| formula | symmetry | method | crystallographic density D_x [g/cm^3] | energy above the convex hull of competing phases [meV/atom] | cohesion energy [eV per atom] | Fermi-level density of states [per eV per atom] |
|---|---|---|---|---|---|---|
| Au₅Ca₃ | P6̄2m | GGA-PBE | 9.78 | -14 | 3.38 | 0.32 |